Calculated properties

Q: What does BEEF-vdW give for a Sc substitutional on Ti (site 2 of 3) in MgNi6Ti5 (C2/m) (1 in 10)?
A: The average DOS within approximately ±0.4 eV of the Fermi level is 1.027 states/eV per atom.

Q: What does DFT (PBEsol) give for a (010)-oriented Pb4SSeTe2 surface (Cm) (11.0 Å film)?
A: The ⟨dNN⟩ is 2.853 Å, the vertical distance between the film's topmost and bottommost nuclei is 9.157 Å and the shortest interatomic distance d_min is 2.594 Å.

Task: estimate the r2SCAN+rVV10 result for PtS6SnTi (Cm).
Answer: V/N 20.5 Å³/atom

Q: What does PET-OMat-S (machine-learned potential) give for Ru2Y (P63/mmc)?
A: The ΔEf is -0.30 eV/atom.